Formula  Symmetry  Theory  Mass per unit volume [g/cc]  Formation energy with respect to competing phases [meV atom⁻¹]  E<sub>coh</sub> [eV per atom]
Ba<sub>2</sub>SbH  P4/nmm  r²SCAN+rVV10  5.21  -46  3.52